First-principles data

Q: What does HSE06 hybrid DFT give for Ru on Zn's site in wurtzite ZnO (P63mc)?
A: The distance from the Ru atom to its nearest neighbour, O (charge +3) is 1.77 Å, the displacement of the Ru atom from the lattice site (charge +3) is 0.31 Å, the distance from the Ru atom to its nearest neighbour, O (charge +2) is 1.87 Å, the displacement of the Ru atom from the lattice site (charge +2) is 0.33 Å, the distance from the Ru atom to its nearest neighbour, O (charge +1) is 1.97 Å and the displacement of the Ru atom from the lattice site (charge +1) is 0.36 Å.